Computed values

formula	space group	case	method	minimum optical phonon frequency ω_min at the Γ point (imaginary modes negative) [cm⁻¹]
KRb3Pd2H4	Amm2	uniaxial [010] strain of -2.4%	HSE	43.44